| compound | space group | functional | ΔE_f [eV per atom] | experiment |
|---|---|---|---|---|
| trirutile VTa2O6 | - | r2SCAN+U | -3.03 | - |
| MoFeO4Cl | P4/nmm, tetragonal | r2SCAN+U+rVV10 | -1.67 | - |
| TcV8 | I4/mmm, tetragonal | r2SCAN | -0.14 | - |
| Cu23MgO24 | P-1 | r2SCAN+U | -0.89 | - |
| Cs2BiSb2 | Fmmm | r2SCANh | -0.49 | - |
| B8 AlP | - | r2SCAN | -0.44 | AlP (F-43m): formation enthalpy -166.5 kJ/mol (single crystal, 298 K) |
| Zn4CuRh3 | I4/mmm, tetragonal | r2SCAN | -0.41 | - |
| Zn2SeS | R3m, rhombohedral | HSE06 | -0.91 | - |
| GaCd2LiTe4 | I-4, tetragonal | r2SCAN+rVV10 | -0.61 | - |
| Lu4Ni2PbGe4 | C2/m | r2SCAN | -0.73 | - |
| Mg30CdZnO32 | P4/mmm | r2SCAN | -2.86 | - |
| Zn2Si2AsP3 | C2, monoclinic | r2SCAN+rVV10 | -0.36 | - |